{"formula": "InN (indium nitride)", "case": "antimony dopant on an indium site (SbIn), charge +2", "xc": "HSE06", "on-site force constant of Sb along the softest direction [eV/Å²]": 27.4, "on-site force constant of Sb along the intermediate principal axis [eV/Å²]": 28.7, "on-site force constant of Sb along the stiffest direction [eV/Å²]": 28.7}
{"formula": "GaAs (gallium arsenide)", "case": "antimony dopant on an arsenic site (SbAs), neutral", "xc": "HSE06", "direction-independent on-site spring constant k of antimony [eV/Å²]": 12.1}
{"formula": "ZnO (zinc oxide)", "case": "antimony dopant on a zinc site (SbZn), charge +3", "xc": "PBEsol", "on-site force constant of Sb along the softest direction [eV/Å²]": 29.7, "on-site force constant of Sb along the intermediate principal axis [eV/Å²]": 35.7, "on-site force constant of Sb along the stiffest direction [eV/Å²]": 35.7}
{"formula": "cubic BAs", "sg": "F-43m", "case": "Sb on B's site, charge +2", "xc": "HSE06", "remark": "from a small supercell, whose images affect the defect strongly", "direction-independent on-site spring constant k of antimony [eV/Å²]": 20.8}